We ran harmonic transition-state theory on rev-vdW-DF2 on the elementary step N2H4* + Cl* ⟶ NH2NH* + HCl* on Cl-precovered Ir(111) at 7.8 Cl per nm² (simulation cell of 1.03 nm² in the surface plane) (remark: this method missed its lab check on clean surfaces' barriers; the barrier may be too high, as the path starts above the reactants' lowest state; the layer rearranges into a higher form than its reference, and a lower one may exist; the search may have missed a lower arrangement of the layer) and found that its log₁₀(k_−1/s⁻¹), reverse step, per site with θ = 1 for each reacting adsorbate, T = 300 °C is 9.7.
We ran harmonic transition-state theory on rev-vdW-DF2 on the reaction CH3CH2I* → CH2CH2I* + H* on Mo(110) precovered with 5.3 Br per nm² (1.12 nm² cell) (remark: this method missed its lab check on clean surfaces' barriers; the layer rearranges into a higher form than its reference, and a lower one may exist; an adsorbed state may be short-lived; the saddle is mainly another motion than the bond's breaking; further bonds break past the saddle) and found that its log₁₀(k_−1/s⁻¹), reverse step, per site with θ = 1 for each reacting adsorbate, T = 300 °C is 11.9.
When the reaction HCOOH* → CHOH* + O* on Ru(10-15) precovered with 2.2 tmm per nm² (1.35 nm² cell, tmm: trimethylenemethane) is calculated with harmonic transition-state theory on rev-vdW-DF2 (remark: this method missed its lab check on clean surfaces' barriers; the layer rearranges into a lower form than its reference; the layer has a lower arrangement that the search missed; counts from the reactant's rearranged layer; the search may have missed a lower arrangement of the layer), the log₁₀(k_−1/s⁻¹), reverse step, per site with θ = 1 for each reacting adsorbate, T = 300 °C is -0.5.
We ran harmonic transition-state theory on RPBE//rev-vdW-DF2 on *SiH3F → *SiH2F + *H on the Co/Si-terminated CoSi2(110) facet (remark: it probably has a faster way to split; a reactant or product has no intact minimum) and found that its log₁₀(k_−1/s⁻¹), reverse step, per site with θ = 1 for each reacting adsorbate, T = 300 °C is 2.9.
When the surface reaction Al(CH3)3(ads) → Al(CH3)2(ads) + CH3(ads) on Al/Rh-terminated RhAl(110) with preadsorbed Rh at a coverage of 15.8 nm⁻² (simulation cell of 1.01 nm² in the surface plane) is calculated with harmonic transition-state theory on r²SCAN+rVV10//rev-vdW-DF2 (remark: the same calculation in rev-vdW-DF2 missed its lab check on clean surfaces' barriers; an adsorbed state may be short-lived; only an estimate, as no saddle converged; further bonds break past the saddle), the log₁₀(k_−1/s⁻¹), reverse step, per site with θ = 1 for each reacting adsorbate, T = 300 °C is 9.8.
When the reaction Ni(EtCp)* + O* → Ni(cyclo[C(CHCH3)CHCHCHCH])* + OH* on Ni(111) is calculated with harmonic transition-state theory on rev-vdW-DF2 (remark: this method missed its lab check on barriers; an adsorbate's ring lies on the surface, and has nearly left its metal; the barrier may be too low, as DFT didn't follow the whole path), the log₁₀(k_−1/s⁻¹), reverse step, per site with θ = 1 for each reacting adsorbate, T = 300 °C is 7.4.
When the reaction Si2H6* → SiH3SiH2* + H* on Si-terminated NbSi2(10-12) precovered with 3.9 N(CH3)2 per nm² (simulation cell of 1.53 nm² in the surface plane) is calculated with harmonic transition-state theory on rev-vdW-DF2 (remark: this method missed its lab check on clean surfaces' barriers; the surface itself rearranges; the layer rearranges into a higher form than its reference, and a lower one may exist; an adsorbed state may be short-lived), the log₁₀(k_−1/s⁻¹), reverse step, per site with θ = 1 for each reacting adsorbate, T = 300 °C is 5.0.
We ran harmonic transition-state theory on rev-vdW-DF2 on the step CH3CNC(CH)CH2* → CH2C(CH)N* + CH3C* on the θ phase of CuAl2, (101) facet, Al/Cu-terminated (remark: this method missed its lab check on barriers; the surface itself rearranges; a lower minimum than the products' lies just after the saddle) and found that its log₁₀(k_−1/s⁻¹), reverse step, per site with θ = 1 for each reacting adsorbate, T = 300 °C is 0.3.
We ran harmonic transition-state theory on RPBE//rev-vdW-DF2 on the reaction Si2H6* → 2 SiH3* on Ni/Si-terminated NiSi(111) precovered with 1.9 dmap per nm² (1.54 nm² cell, dmap: 1-dimethylamino-2-propoxide) (remark: the layer has a lower arrangement that the search missed) and found that its log₁₀(k_−1/s⁻¹), reverse step, per site with θ = 1 for each reacting adsorbate, T = 300 °C is -1.2 and its log₁₀ of the reaction probability per gas-surface collision at 300 °C, without blocking by the layer is -14.5.
When Si2H6(a) → SiH3SiH2(a) + H(a) on the Si-terminated (110) face of Mo5Si3 is calculated with harmonic transition-state theory on optB88-vdW//rev-vdW-DF2 (remark: the same calculation in rev-vdW-DF2 missed its lab check on barriers; it probably has a faster way to split; no saddle, as the path falls straight to the products; a reactant or product has no intact minimum), the log₁₀(k_−1/s⁻¹), reverse step, per site with θ = 1 for each reacting adsorbate, T = 300 °C is 8.2.
We ran harmonic transition-state theory on optB88-vdW//rev-vdW-DF2 on the elementary step Ti(CH3)Cl3(ads) + SiI3(ads) → Ti(CH3)Cl2(ads) + SiClI3(ads) on Si-terminated C49 TiSi2(021) (a < c < b axis setting) (remark: the same calculation in rev-vdW-DF2 missed its lab check on barriers; the surface itself rearranges; DFT didn't follow the whole path) and found that its log₁₀(k_−1/s⁻¹), reverse step, per site with θ = 1 for each reacting adsorbate, T = 300 °C is 12.3.
We ran harmonic transition-state theory on rev-vdW-DF2 on the reaction of Hf(CH3)* with H* forming Hf* and CH4* on Hf/N-terminated HfN(100) (remark: this method missed its lab check on barriers; the saddle is only one stage's, and another may be higher; DFT didn't follow the whole path) and found that its log₁₀(k_−1/s⁻¹), reverse step, per site with θ = 1 for each reacting adsorbate, T = 300 °C is 10.8.
When the reaction Si3H8* → SiH3SiH2* + SiH3* on Ni-terminated δ-Ni2Si(100) (axes b < a < c) precovered with 2.9 CH2CHCH2 per nm² (simulation cell of 1.05 nm² in the surface plane) is calculated with harmonic transition-state theory on r²SCAN+rVV10//rev-vdW-DF2 (remark: the same calculation in rev-vdW-DF2 missed its lab check on clean surfaces' barriers; the layer rearranges into a higher form than its reference, and a lower one may exist; an adsorbate has partly split), the log₁₀(k_−1/s⁻¹), reverse step, per site with θ = 1 for each reacting adsorbate, T = 300 °C is -0.7.
When the decomposition SiIN(CH3)2* → N(CH3)2* + SiI* on MoSi2(110) (tetragonal, Mo/Si-terminated) is calculated with harmonic transition-state theory on r²SCAN+rVV10//rev-vdW-DF2 (remark: the same calculation in rev-vdW-DF2 missed its lab check on barriers), the log₁₀(k_−1/s⁻¹), reverse step, per site with θ = 1 for each reacting adsorbate, T = 300 °C is 5.2.
When Pt(CH3)(CO)2(ads) → Pt(CH3)(CO)(ads) + CO(ads) on Pt(111) is calculated with harmonic transition-state theory on RPBE//rev-vdW-DF2, the log₁₀(k_−1/s⁻¹), reverse step, per site with θ = 1 for each reacting adsorbate, T = 300 °C is 8.9.
When HI* → H* + I* bond scission on Al-terminated Al3Ta (110) pre-covered with 6.5 I nm⁻² (simulation cell of 1.4 nm² in the surface plane) is calculated with harmonic transition-state theory on optB88-vdW//rev-vdW-DF2 (remark: the same calculation in rev-vdW-DF2 missed its lab check on clean surfaces' barriers; the surface itself rearranges; the layer rearranges into a lower form than its reference; the layer rearranges into a higher form than its reference, and a lower one may exist; an adsorbed state may be short-lived; the layer has a lower arrangement that the search missed; the products may have a lower form, or attract), the log₁₀(k_−1/s⁻¹), reverse step, per site with θ = 1 for each reacting adsorbate, T = 300 °C is 5.6.